Simulation summary

| crystal | space group | system | method | result |
|---|---|---|---|---|
| Li2CuAsS4 | I-42m, tetragonal | cadmium dopant on a lithium site (Cd_Li), 1 out of 8 | r²SCAN+rVV10 | theoretical largest gap near E_F 0.787 eV; theoretical E_LUMO − E_HOMO 0.000 eV |
| ferric arsenate (FeAsO4) | C2, monoclinic | manganese dopant on an iron site (Mn_Fe), 1 out of 4 | hybrid DFT (HSE06) | theoretical largest gap near E_F 3.795 eV; theoretical E_LUMO − E_HOMO 3.795 eV; total spin magnetic moment of the cell 1 Bohr magnetons; largest single-site spin moment (m_max) 4.168 Bohr magnetons |